Calculated properties

monoclinic As2Se3 (space group P21/c), Te on Se's site, on the 4e site with 2 As neighbours at a mean 2.45 Å | HSE06 | shortest Te–As bond length, q = 0 2.62 Å | displacement of Te from the lattice site in charge state 0 0.21 Å